First-principles data

* MnCu14Al in Amm2: r²SCAN nearest neighbours (Cu–Cu) 2.52 Å, nearest neighbours (Cu–Al) 2.53 Å, nearest neighbours (Mn–Cu) 2.55 Å
* gold tin antimonide AuSn3Sb2 in Immm: r2SCAN+rVV10 nearest neighbours (Au–Sn) 2.74 Å, nearest neighbours (Sn–Sb) 3.07 Å
* Y6Co2Sn in Immm: r²SCAN nearest neighbours (Co–Co) 2.17 Å, nearest neighbours (Y–Co) 2.81 Å, nearest neighbours (Y–Sn) 3.08 Å
* NaZn2AlSe4 in I-42m: r2SCAN+rVV10 nearest neighbours (Al–Se) 2.38 Å, nearest neighbours (Zn–Se) 2.48 Å, nearest neighbours (Na–Se) 2.72 Å
* intermetallic Y6Ru5Pd in Immm: r²SCAN nearest neighbours (Y–Ru) 2.91 Å, nearest neighbours (Y–Pd) 2.98 Å
* Tl2PuBr2Cl4 in C2/m: r2SCAN+rVV10 nearest neighbours (Pu–Cl) 2.59 Å, nearest neighbours (Pu–Br) 2.75 Å, nearest neighbours (Tl–Cl) 3.24 Å
* Fe7Al12 in P-1: r²SCAN nearest neighbours (Fe–Al) 2.44 Å
* silver hafnium fluoride Ag4HfF10 in I4/m: r²SCAN nearest neighbours (Hf–F) 2.12 Å, nearest neighbours (Ag–F) 2.29 Å
* intermetallic Mg4Au5In in P4/mmm: r²SCAN nearest neighbours (Mg–Au) 2.80 Å, nearest neighbours (Au–In) 3.00 Å
* MgV4S8 in R-3m: r²SCAN nearest neighbours (V–S) 2.37 Å, nearest neighbours (Mg–S) 2.56 Å
* Sc6As3PS2 in C2/m: r²SCAN nearest neighbours (Sc–P) 2.64 Å, nearest neighbours (Sc–As) 2.67 Å, nearest neighbours (Sc–S) 2.68 Å
* intermetallic IrPdZnGa in P4mm: r²SCAN nearest neighbours (Ir–Ga) 2.58 Å, nearest neighbours (Ir–Zn) 2.64 Å, nearest neighbours (Pd–Ga) 2.64 Å
* copper cobalt iridium oxide CuCoIrO6 in P-1: r2SCAN+U nearest neighbours (Co–O) 1.87 Å, nearest neighbours (Ir–O) 1.87 Å, nearest neighbours (Cu–O) 1.96 Å
* scandium zirconium ruthenium silicide Sc2ZrRu3Si3 in Amm2: r²SCAN nearest neighbours (Ru–Si) 2.42 Å, nearest neighbours (Sc–Si) 2.69 Å, nearest neighbours (Zr–Si) 2.72 Å
* intermetallic NiRh in C2/m: r²SCAN nearest neighbours (Ni–Rh) 2.55 Å
* Ba2Au2SbAs in P-6m2: r2SCAN+rVV10 nearest neighbours (Au–As) 2.70 Å, nearest neighbours (Au–Sb) 2.70 Å, nearest neighbours (Ba–Au) 3.48 Å
* Cs2LiEuI6 in Fm-3m: r2SCAN+rVV10 nearest neighbours (Li–I) 2.91 Å, nearest neighbours (Eu–I) 3.07 Å, nearest neighbours (Cs–I) 4.23 Å
* Ce2BeS4 in P21/m: r²SCAN nearest neighbours (Be–S) 2.07 Å, nearest neighbours (Ce–S) 2.80 Å
* intermetallic TiCuZnSn in Pmmm: r²SCAN nearest neighbours (Cu–Zn) 2.80 Å, nearest neighbours (Ti–Sn) 2.80 Å
* lanthanum copper sulfide La5CuS8 in I-4: r²SCAN nearest neighbours (Cu–S) 2.70 Å, nearest neighbours (La–S) 2.85 Å
* intermetallic Ir2NiGa in P4/mmm: r²SCAN nearest neighbours (Ir–Ga) 2.57 Å, nearest neighbours (Ir–Ni) 2.57 Å
* hafnium germanide Hf5Ge4 in Pnma: r²SCAN nearest neighbours (Ge–Ge) 2.63 Å, nearest neighbours (Hf–Ge) 2.64 Å
* intermetallic HfPtCuIn in F-43m: r²SCAN nearest neighbours (Cu–In) 2.80 Å, nearest neighbours (Hf–Pt) 2.80 Å, nearest neighbours (Pt–In) 2.80 Å
* Ti3Pt2Ga3 in P-62m: r²SCAN nearest neighbours (Ti–Pt) 2.66 Å, nearest neighbours (Ti–Ga) 2.79 Å
* Na2PuZr2Se6 in C2/m: r2SCAN+rVV10 nearest neighbours (Zr–Se) 2.72 Å, nearest neighbours (Pu–Se) 2.89 Å, nearest neighbours (Na–Se) 2.92 Å
* VRbH2Cl8 in P-1: r2SCAN+rVV10 nearest neighbours (H–Cl) 1.31 Å, nearest neighbours (V–Cl) 2.24 Å, nearest neighbours (Rb–Cl) 3.46 Å
* Y6C2I7 in C2/m: r2SCAN+rVV10 nearest neighbours (Y–C) 2.37 Å, nearest neighbours (Y–I) 2.98 Å
* Y2GeSe in I4_1/amd: r2SCAN+rVV10 nearest neighbours (Y–Ge) 2.87 Å, nearest neighbours (Y–Se) 2.90 Å
* intermetallic Y4Al in I4/m: r²SCAN nearest neighbours (Y–Al) 3.12 Å
* zirconium iron boride ZrFeB4 in Pbam: r²SCAN nearest neighbours (B–B) 1.70 Å, nearest neighbours (Fe–B) 2.17 Å, nearest neighbours (Zr–B) 2.50 Å
* Na3AgU2S6 in C2/m: r²SCAN nearest neighbours (U–S) 2.70 Å, nearest neighbours (Na–S) 2.81 Å, nearest neighbours (Ag–S) 2.86 Å
* Sc5Sn3 in I4/mcm: r²SCAN nearest neighbours (Sc–Sc) 2.92 Å, nearest neighbours (Sn–Sn) 2.92 Å, nearest neighbours (Sc–Sn) 2.96 Å